- wurtzite Al0.67Sc0.33N with 2.08% Ca and 2.08% Hf on the cation sublattice, no applied stress, one SQS realization with cell contents Al30Sc16HfCaN48, uniformly poled (one domain): r²SCAN (remark: not checked against measurements) stiffness matrix element C11 300 GPa, stiffness matrix element C12 146 GPa, stiffness matrix element C13 130 GPa, stiffness matrix element C33 202 GPa, stiffness matrix element C44 100 GPa
- La-doped polar orthorhombic Hf0.5Zr0.5O2 (Pca2₁) with La on 6.25% of cation sites and charge-compensating vacancies on 1.56% of O sites, biaxially strained (-1%) (111) film, one Hf15Zr15La2O63 special quasi-random supercell, monodomain state, direction 1 the long axis and direction 3 the polar axis, with P measured from fluorite: r²SCAN (remark: not checked against measurements) stiffness matrix element C11 361 GPa, stiffness matrix element C22 365 GPa, stiffness matrix element C33 372 GPa, stiffness matrix element C23 124 GPa, stiffness matrix element C13 115 GPa, stiffness matrix element C12 143 GPa
- wurtzite GaN containing 4.17 at.% gadolinium relative to total cations, no applied stress, one SQS realization with cell contents Ga46Gd2N48, uniformly poled (one domain): HSE (remark: not checked against measurements) stiffness matrix element C11 344 GPa, stiffness matrix element C12 131 GPa, stiffness matrix element C13 103 GPa, stiffness matrix element C33 367 GPa, stiffness matrix element C44 93 GPa
- wurtzite AlN with 25% Be and 25% Sn on the cation sublattice, no applied stress, one SQS realization with cell contents Al24Be12Sn12N48, uniformly poled (one domain): HSE (remark: not checked against measurements) stiffness matrix element C11 323 GPa, stiffness matrix element C12 111 GPa, stiffness matrix element C13 106 GPa, stiffness matrix element C33 321 GPa, stiffness matrix element C44 100 GPa
- wurtzite ZnO with Mg on 33.3% of the cation sites, (0001) film at -1% biaxial strain, one quasi-random Zn32Mg16O48 cell, single domain: GGA-PBEsol (remark: not checked against measurements) stiffness matrix element C11 200 GPa, stiffness matrix element C12 120 GPa, stiffness matrix element C13 105 GPa, stiffness matrix element C33 211 GPa, stiffness matrix element C44 38 GPa
- Ba-doped polar orthorhombic HfO2 (Pca2₁) with Ba on 3.12% of cation sites and charge-compensating vacancies on 1.56% of O sites, biaxially strained (-2%) (001) film, one Hf31BaO63 special quasi-random supercell, monodomain state, direction 1 the long axis and direction 3 the polar axis, with P measured from fluorite: r²SCAN (remark: not checked against measurements) stiffness matrix element C11 442 GPa, stiffness matrix element C22 387 GPa, stiffness matrix element C33 410 GPa, stiffness matrix element C23 141 GPa, stiffness matrix element C13 133 GPa, stiffness matrix element C12 183 GPa
- wurtzite AlN alloyed with Zn at 4.17% of the metal sites and O at 4.17% of the non-metal sites, no applied stress, one SQS realization with cell contents Al46Zn2N46O2, uniformly poled (one domain): HSE (remark: not checked against measurements) stiffness matrix element C11 393 GPa, stiffness matrix element C12 138 GPa, stiffness matrix element C13 109 GPa, stiffness matrix element C33 373 GPa, stiffness matrix element C44 118 GPa
- wurtzite AlN with 16.7% Ca and 16.7% Ti on the cation sublattice, (0001) film, equibiaxial strain -1%, one SQS realization (Al32Ca8Ti8N48), single polarization domain: GGA-PBEsol (remark: not checked against measurements) stiffness matrix element C11 280 GPa, stiffness matrix element C12 138 GPa, stiffness matrix element C13 116 GPa, stiffness matrix element C33 242 GPa, stiffness matrix element C44 74 GPa
- wurtzite AlN alloyed with Ca at 4.17% of the metal sites and O at 4.17% of the non-metal sites, no applied stress, one SQS realization with cell contents Al46Ca2N46O2, uniformly poled (one domain): LDA (remark: not checked against measurements) stiffness matrix element C11 369 GPa, stiffness matrix element C12 144 GPa, stiffness matrix element C13 116 GPa, stiffness matrix element C33 334 GPa, stiffness matrix element C44 108 GPa
- wurtzite Al0.67Sc0.33N containing 8.33 at.% gallium relative to total cations, no applied stress, one SQS realization with cell contents Al28Sc16Ga4N48, uniformly poled (one domain): r2SCAN+rVV10 (remark: not checked against measurements) stiffness matrix element C11 309 GPa, stiffness matrix element C12 151 GPa, stiffness matrix element C13 133 GPa, stiffness matrix element C33 211 GPa, stiffness matrix element C44 99 GPa
- wurtzite AlN with 16.7% Mg and 8.33% V on the cation sublattice, no applied stress, one SQS realization with cell contents Al36Mg8V4N48, uniformly poled (one domain): r²SCAN (remark: not checked against measurements) stiffness matrix element C11 343 GPa, stiffness matrix element C12 131 GPa, stiffness matrix element C13 108 GPa, stiffness matrix element C33 299 GPa, stiffness matrix element C44 104 GPa
- Hf0.5Zr0.5O2 in space group Pca2₁ (No. 29), biaxially strained (+3%) (011) film, one Hf16Zr16O64 special quasi-random supercell, monodomain state, direction 1 the long axis and direction 3 the polar axis, with P measured from fluorite: LDA (remark: not checked against measurements) stiffness matrix element C11 278 GPa, stiffness matrix element C22 354 GPa, stiffness matrix element C33 354 GPa, stiffness matrix element C23 109 GPa, stiffness matrix element C13 73 GPa, stiffness matrix element C12 102 GPa
- wurtzite AlN with 8.33% Mg and 8.33% Si on the cation sublattice, (0001) film, equibiaxial strain +1%, one SQS realization (Al40Mg4Si4N48), single polarization domain: r²SCAN (remark: not checked against measurements) stiffness matrix element C11 371 GPa, stiffness matrix element C12 119 GPa, stiffness matrix element C13 103 GPa, stiffness matrix element C33 334 GPa, stiffness matrix element C44 121 GPa
- wurtzite Al0.67Sc0.33N containing 8.33 at.% gadolinium relative to total cations, no applied stress, one SQS realization with cell contents Al28Sc16Gd4N48, uniformly poled (one domain): r²SCAN (remark: not checked against measurements) stiffness matrix element C11 272 GPa, stiffness matrix element C12 142 GPa, stiffness matrix element C13 127 GPa, stiffness matrix element C33 203 GPa, stiffness matrix element C44 92 GPa
- wurtzite Al0.75Sc0.25N with 8.33% Mg and 8.33% Ti on the cation sublattice, no applied stress, one SQS realization with cell contents Al28Sc12Ti4Mg4N48, uniformly poled (one domain): r2SCAN+rVV10 (remark: not checked against measurements) stiffness matrix element C11 304 GPa, stiffness matrix element C12 148 GPa, stiffness matrix element C13 132 GPa, stiffness matrix element C33 199 GPa, stiffness matrix element C44 101 GPa
- wurtzite ZnO containing 25 at.% cadmium relative to total cations, (0001) film, equibiaxial strain -2%, one SQS realization (Zn36Cd12O48), single polarization domain: LDA (remark: not checked against measurements; the gap is narrow, which makes responses unsure) stiffness matrix element C11 194 GPa, stiffness matrix element C12 134 GPa, stiffness matrix element C13 128 GPa, stiffness matrix element C33 241 GPa, stiffness matrix element C44 27 GPa
- wurtzite ZnO with Na on 4.17% of the cation sites and Ga on 4.17% of the cation sites, stress-free, one quasi-random Zn44Na2Ga2O48 cell, single domain: r²SCAN (remark: not checked against measurements) stiffness matrix element C11 202 GPa, stiffness matrix element C12 123 GPa, stiffness matrix element C13 108 GPa, stiffness matrix element C33 209 GPa, stiffness matrix element C44 38 GPa
- wurtzite GaN containing 8.33 at.% scandium relative to total cations, (0001) film, equibiaxial strain +3%, one SQS realization (Ga44Sc4N48), single polarization domain: r2SCAN+rVV10 (remark: not checked against measurements) stiffness matrix element C11 293 GPa, stiffness matrix element C12 99 GPa, stiffness matrix element C13 95 GPa, stiffness matrix element C33 292 GPa, stiffness matrix element C44 97 GPa
- wurtzite AlN with 8.33% Ca and 8.33% Hf on the cation sublattice, (0001) film, equibiaxial strain +3%, one SQS realization (Al40Ca4Hf4N48), single polarization domain: r2SCAN+rVV10 (remark: not checked against measurements) stiffness matrix element C11 293 GPa, stiffness matrix element C12 109 GPa, stiffness matrix element C13 112 GPa, stiffness matrix element C33 218 GPa, stiffness matrix element C44 115 GPa
- wurtzite Al0.75Sc0.25N containing 16.7 at.% yttrium relative to total cations, (0001) film, equibiaxial strain -3%, one SQS realization (Al28Sc12Y8N48), single polarization domain: GGA-PBEsol (remark: not checked against measurements) stiffness matrix element C11 259 GPa, stiffness matrix element C12 150 GPa, stiffness matrix element C13 129 GPa, stiffness matrix element C33 226 GPa, stiffness matrix element C44 62 GPa
- wurtzite AlN with 12.5% Be and 12.5% Hf on the cation sublattice, no applied stress, one SQS realization with cell contents Al36Be6Hf6N48, uniformly poled (one domain): r²SCAN (remark: not checked against measurements) stiffness matrix element C11 346 GPa, stiffness matrix element C12 142 GPa, stiffness matrix element C13 126 GPa, stiffness matrix element C33 283 GPa, stiffness matrix element C44 112 GPa
- wurtzite Al0.67Sc0.33N containing 12.5 at.% yttrium relative to total cations, no applied stress, one SQS realization with cell contents Al26Sc16Y6N48, uniformly poled (one domain): r2SCAN+rVV10 (remark: not checked against measurements) stiffness matrix element C11 265 GPa, stiffness matrix element C12 151 GPa, stiffness matrix element C13 130 GPa, stiffness matrix element C33 182 GPa, stiffness matrix element C44 98 GPa
- Al-doped polar orthorhombic ZrO2 (Pca2₁) with Al on 6.25% of cation sites and charge-compensating vacancies on 1.56% of O sites, biaxially strained (+1%) (001) film, one Zr30Al2O63 special quasi-random supercell, monodomain state, direction 1 the long axis and direction 3 the polar axis, with P measured from fluorite: r2SCAN+rVV10 (remark: not checked against measurements) stiffness matrix element C11 277 GPa, stiffness matrix element C22 369 GPa, stiffness matrix element C33 376 GPa, stiffness matrix element C23 126 GPa, stiffness matrix element C13 91 GPa, stiffness matrix element C12 101 GPa
- wurtzite AlN with 25% Mg and 12.5% Ta on the cation sublattice, (0001) film, equibiaxial strain +1%, one SQS realization (Al30Mg12Ta6N48), single polarization domain: r²SCAN (remark: not checked against measurements) stiffness matrix element C11 295 GPa, stiffness matrix element C12 117 GPa, stiffness matrix element C13 109 GPa, stiffness matrix element C33 206 GPa, stiffness matrix element C44 100 GPa
- Al-doped polar orthorhombic Hf0.5Zr0.5O2 (Pca2₁) with Al on 6.25% of cation sites and charge-compensating vacancies on 1.56% of O sites, biaxially strained (-2%) (001) film, one Hf15Zr15Al2O63 special quasi-random supercell, monodomain state, direction 1 the long axis and direction 3 the polar axis, with P measured from fluorite: r2SCAN+rVV10 (remark: not checked against measurements) stiffness matrix element C11 414 GPa, stiffness matrix element C22 411 GPa, stiffness matrix element C33 432 GPa, stiffness matrix element C23 154 GPa, stiffness matrix element C13 126 GPa, stiffness matrix element C12 187 GPa
- La-doped polar orthorhombic Hf0.5Zr0.5O2 (Pca2₁) with La on 12.5% of cation sites and charge-compensating vacancies on 3.12% of O sites, zero stress, single Hf14Zr14La4O62 SQS, single domain, axis 1 ∥ long axis, axis 3 ∥ P (fluorite reference): HSE (remark: not checked against measurements; the polar phase is strongly distorted) stiffness matrix element C11 288 GPa, stiffness matrix element C22 357 GPa, stiffness matrix element C33 371 GPa, stiffness matrix element C23 129 GPa, stiffness matrix element C13 102 GPa, stiffness matrix element C12 113 GPa
- wurtzite GaN containing 41.7 at.% yttrium relative to total cations, no applied stress, one SQS realization with cell contents Ga28Y20N48, uniformly poled (one domain): r2SCAN+rVV10 (remark: not checked against measurements) stiffness matrix element C11 213 GPa, stiffness matrix element C12 122 GPa, stiffness matrix element C13 118 GPa, stiffness matrix element C33 185 GPa, stiffness matrix element C44 57 GPa
- polar orthorhombic (Pca21) Hf0.5Zr0.5O2 with Te on 6.25% of the cation sites, stress-free, one quasi-random Hf15Zr15Te2O64 cell, single domain, axis 1 the long one and 3 along the polarization as counted from fluorite: LDA (remark: not checked against measurements) stiffness matrix element C11 397 GPa, stiffness matrix element C22 387 GPa, stiffness matrix element C33 373 GPa, stiffness matrix element C23 134 GPa, stiffness matrix element C13 131 GPa, stiffness matrix element C12 166 GPa
- wurtzite GaN with 8.33% Zn and 8.33% Sn on the cation sublattice, no applied stress, one SQS realization with cell contents Ga40Zn4Sn4N48, uniformly poled (one domain): r2SCAN+rVV10 (remark: not checked against measurements) stiffness matrix element C11 340 GPa, stiffness matrix element C12 133 GPa, stiffness matrix element C13 99 GPa, stiffness matrix element C33 366 GPa, stiffness matrix element C44 88 GPa
- wurtzite Al0.67Sc0.33N alloyed with Be at 4.17% of the metal sites and O at 4.17% of the non-metal sites, no applied stress, one SQS realization with cell contents Al30Sc16Be2N46O2, uniformly poled (one domain): LDA (remark: not checked against measurements) stiffness matrix element C11 290 GPa, stiffness matrix element C12 146 GPa, stiffness matrix element C13 129 GPa, stiffness matrix element C33 177 GPa, stiffness matrix element C44 100 GPa
- Er-doped polar orthorhombic HfO2 (Pca2₁) with Er on 6.25% of cation sites and charge-compensating vacancies on 1.56% of O sites, biaxially strained (0%) (001) film, one Hf30Er2O63 special quasi-random supercell, monodomain state, direction 1 the long axis and direction 3 the polar axis, with P measured from fluorite: LDA (remark: not checked against measurements) stiffness matrix element C11 409 GPa, stiffness matrix element C22 400 GPa, stiffness matrix element C33 392 GPa, stiffness matrix element C23 137 GPa, stiffness matrix element C13 135 GPa, stiffness matrix element C12 168 GPa
- wurtzite GaN containing 8.33 at.% boron relative to total cations, (0001) film, equibiaxial strain +1%, one SQS realization (Ga44B4N48), single polarization domain: GGA-PBEsol (remark: not checked against measurements) stiffness matrix element C11 345 GPa, stiffness matrix element C12 116 GPa, stiffness matrix element C13 93 GPa, stiffness matrix element C33 379 GPa, stiffness matrix element C44 99 GPa